Simulation summary

low-density amorphous structure of InGaZnO4 at 5.53 grams per cubic centimetre, In atom (neighbours O at 2.12, 2.17, 2.19, 2.24, 2.24 and 2.25 Å; nearest metal In at 3.19 Å; 2.73 Å from the defect) at interstitial H (charge +1; as a hydroxyl; nearest metals In at 2.7 Å, In at 2.7 Å, Ga at 2.9 Å, In at 3.6 Å and Ga at 4.0 Å) by r2SCAN ΔSCF (remark: not checked against measurements; a learned potential made the glass; without the cell's charged background, about 0.2 eV higher per unit of positive charge) -> ΔBE(In 3d) relative to the In mean in the defect-free film 0.14 eV